formula	symmetry	observed	functional	energy of formation [eV per atom]
perite (BiPbO₂Cl)	-	-	SCAN	-1.31
Ga₃CuK₂Se₆	C2/c	-	r²SCAN	-0.95
antifluorite SnMg₂	Fm3̄m	formation enthalpy -76.57 kJ/mol	BLYP	-0.26
Sr2CdGe2OS6	P-421m	-	r²SCAN+D3	-1.43
matlockite-type SrClF	P4/nmm	-	RPBE	-3.14
CoTa2O6	P42/mnm	-	PBE+U	-2.80
corundum-type Ta₂Mg₄O₉	-	-	rVV10	-3.04
LiNbO3-type TaLiO₃	-	formation enthalpy -1419.2 kJ/mol (hexagonal, 298 K)	rev-vdW-DF2	-2.86
GdC2	I4/mmm	formation enthalpy -25 kcal/mol (298 K)	vdW-DF3-opt2	-0.28
NbCuK₂S₄	Fddd	-	revPBE	-1.06
ZrI₃	Pmmn	ZrI3 (phase not stated): formation enthalpy -397.48 kJ/mol, or -1.0299 eV/atom (298 K)	vdW-DF3-opt2	-0.96
Cu₂Cs₃I₅	Pnma	-	GGA-PBEsol	-1.00
cervantite (SbO₂)	-	formation enthalpy -907.5 kJ/mol for Sb2O4, or -1.568 eV/atom (cervantite, 298.15 K)	LAK	-1.50
AlB2-type ZrB₂	P6/mmm	formation enthalpy -78 kcal/mol (C32, 298 K)	rev-vdW-DF2	-1.05
BiBa₆B₃S₁₂	P2₁/c	-	vdW-DF-cx	-1.52
NiLa	Cmcm	formation enthalpy -49.6 kJ/mol, or -0.257 eV/atom (298 K, high temperature calorimetry)	revPBE+D3	-0.27